With PBEsol ΔSCF on r2SCAN+rVV10 geometries, we obtain for a Si atom (in SiH3; bonded to 3 H, and to 2 O of the surface) of the adsorbed product of the step O-H* + SiH3(NSi2H6) → O-SiH3* + disilazane on (-111)-oriented monoclinic HfO2 after surface hydroxylation (2.3 × 10¹⁴ terminal and 2.3 × 10¹⁴ bridging OH groups/cm²) (surface concentration Γ = 0.76 nm⁻²) (remark: not checked against measurements; the product may have lower forms) a Si 2p3/2 XPS chemical shift vs. the Si atom bonded to 3 H and N in the free SiH3(NSi2H6) molecule of -1.00 eV.
Calculations on C on Si's site next to C on Si's site in 3C-SiC (F-43m) (3C polytype, charge +1, spin 1/2, about Cs symmetry, nucleus: C with 4 Si at 1.88 to 1.89 Å, 2.93 Å from the atom with the most spin, mean of 2 alike) with r2SCAN on HSE06 geometries (remark: in a test radical the isotropic part was over 25% off the all-electron value) yield a ¹³C isotropic hyperfine parameter a_iso of 16.4 MHz and an axial component b of the carbon-13 hyperfine tensor (A∥ = a + 2b) of 4.21 MHz.
With transition-state theory on r2SCAN+rVV10, we obtain for the reaction SiH3(g) + H* → SiH4(g) (abstraction by a radical) at a surface C atom on H-terminated (110) face of diamond (1.07 nm² supercell) (remark: this method missed its lab check on barriers) a log10 of the number of barrier crossings per second per free site from the gas at 1 Torr, 700 °C of 3.1, a log10 of the number of barrier crossings per second per free site from the gas at 1 Torr, 900 °C of 3.4 and a log10 of the number of barrier crossings per second per free site from the gas at 1 Torr, 1100 °C of 3.7.
With RPBE, we obtain for an As–As bonded As dangling bond with two further Ga back-bonds, close to the Al2O3-on-As-terminated GaAs(001) interface (1.6 Å into the GaAs from interface 2, the lower As-terminated (001) face of GaAs against Al2O3, total charge 0, reaction: As-H + H′2 → As-H′ + HH′) (remark: one path at one site in one model; an end point may not be fully relaxed; the climb out of an intermediate well exceeds this barrier; more than one step, with one saddle converged; not checked against measurements) a barrier for the forward reaction of 0.63 eV.
With DFT-PBEsol, we obtain for the band of the N-C stretch of CH3 bonded to N (mixed with the N-C stretch of CH2 bonded to C and N; the higher in wavenumber of 2 such; one mode per cell) at the reacting site after the step Hf(NEtMe)4 → Hf(NEtMe)3* + NEtMe* on bare β-Si3N4(0001) (1.5 nm² cell) (remark: not checked against measurements; the product may have lower forms; rough, from few k-points) an infrared intensity per cell, sum of the two in-plane polarizations of 100 km/mol.
With CCSD(T)//ωB97X-D3(BJ), we obtain for the gas-phase dissociative electron attachment e⁻ + Mo(MeCp)(NO) → Mo(MeCp) + NO⁻ (remark: not checked against measurements; some of this molecule's thresholds have a large triples correction; a ground state's spin is unsure; spin-contaminated) a thermochemical threshold at 0 K of 3.64 eV.
Calculations on an In atom (bonded to 6 O; 3.32 Å from the defect) at an O vacancy with one H 4.4 Å away (charge +1; as H on metal; the missing O was bonded to 1 In and 2 Ga; the metals nearest to the vacant site are Ga at 2.1 Å, Ga at 2.5 Å, In at 2.7 Å, In at 3.1 Å and Ga at 3.2 Å) in amorphous In-Ga-O with In:Ga = 2:1 with DFT-r2SCAN (remark: not checked against measurements; a learned potential made the glass; without the cell's charged background, about 0.2 eV higher per unit of positive charge; with the core hole its sign may differ) yield an initial-state contribution to the In 1s binding energy shift from the average over In atoms in the defect-free film of 0.41 eV and an initial-state In 1s core-level shift (CLS) from the same atom's binding energy in the pristine structure of 0.28 eV.
Calculations on the reaction RuCp2* → Ru(cyclo[CCHCHCHCH])(Cp)* + H* on Ru(10-15) precovered with 8.9 CO per nm² (supercell area of 1.69 nm²) with harmonic transition-state theory on rev-vdW-DF2 (remark: this method missed its lab check on clean surfaces' barriers; an adsorbate's ring lies on the surface, and has nearly left its metal; may be too fast, as any rise to the separated fragments isn't counted) yield a log₁₀ of the forward rate constant k_f (s⁻¹) at 200 °C of 2.9, a log₁₀ of the forward rate constant k_f (s⁻¹) at 300 °C of 4.7 and a log₁₀ of the forward rate constant k_f (s⁻¹) at 400 °C of 6.0.
Calculations on Co(Me-amd)2 adsorbed on Co/Si-terminated CoSi(100) precovered with 10.2 H per nm² (1.56 nm² cell, Me-amd: N,N'-dimethylacetamidinate) with rev-vdW-DF2 yield a longest carbon-carbon bond length in the adsorbate of 1.51 angstrom.
Calculations on an O atom (bonded to 1 In and 2 Ga; 3.33 Å from the defect) at interstitial H (charge +1; as a hydroxyl; nearest metals Ga at 2.3 Å, In at 2.6 Å, Ga at 2.7 Å, In at 2.9 Å and In at 2.9 Å) in amorphous In-Ga-O with In:Ga = 1:5 with HSE06 on r2SCAN geometries (remark: such values missed their lab check; a learned potential made the glass; the sign means little, as η is near 1) yield a ¹⁷O quadrupolar coupling constant C_Q of 5.39 MHz.
With DFT-HSE06, we obtain for a pair made of an In vacancy defect and a substitutional Si impurity at the In site in ZB InP (energetically preferred configuration in each charge state) a lowest principal value of the force dipole tensor at defect charge q = -2, Fermi level at the top of the valence band (positive when it dilates the crystal) of -17.2 eV, a second-largest principal value of the elastic dipole tensor P_ij at q = -2 with the Fermi level at the valence band edge (positive sign for expansion) of -16.5 eV and a largest eigenvalue of the defect force-dipole tensor at charge -2, with the Fermi level at the valence band edge (positive when the defect expands the lattice) of -13.7 eV.
Calculations on a-SiO2 with one OH per six Si and one extra Ge atom (charge q = +1, E_F − E_VBM = E_g/2, mean of the per-cell minimum-energy sites) with HSE06 on r2SCAN geometries (remark: not checked against measurements; the glass is a bond-switching model) yield a solution energy relative to a free germanium atom of -1.44 eV.